Simulation summary

formula  case  functional  remark  result
Nb-doped 2H-MoTe₂ monolayer (free-standing) with Nb replacing Mo and a neighbouring adsorbed H atom  -  HSE06  the same atoms are lower as another defect; such sites, shapes and spins missed their lab check  shortest H–Mo bond length, charge state -1 1.72 Å; vertical distance of H above the outermost atomic plane, charge -1 0.02 Å; Bader charge of the H atom in charge state -1 -0.22 e
gas-phase ion-pair formation e⁻ + SiI(OMe)2 → Si(OMe)2⁺ + I⁻ + e⁻  -  B2GP-PLYP-D3(BJ)//ωB97X-D3(BJ)  not checked against measurements  E_th (thermochemical, 0 K) 6.87 eV
bond scission in Si₃H₈* giving SiH₃SiHSiH₃* + H* on Si-terminated tetragonal MoSi₂(112) after adsorption of an additional 16.9 Si atoms nm⁻²  slab cell with a surface area of 1.24 nm²  rev-vdW-DF2  not checked against measurements; the surface itself rearranges; the layer rearranges into a lower form than its reference; the layer has a lower arrangement that the search missed  energy change of the surface reaction, each species adsorbed on its own -1.37 eV
reaction Ru(tmm)(CO)2* → Ru(tmm)(CO)* + CO* on Ru(10-15)  tmm: trimethylenemethane  harmonic transition-state theory on optB88-vdW//rev-vdW-DF2  the same calculation in rev-vdW-DF2 missed its lab check on barriers  decadic logarithm of the forward rate coefficient in s⁻¹ at 200 °C 12.0; decadic logarithm of the forward rate coefficient in s⁻¹ at 300 °C 12.3; decadic logarithm of the forward rate coefficient in s⁻¹ at 400 °C 12.5; lg(k_rev/s⁻¹) at 300 °C, site-normalised, unit coverages 9.8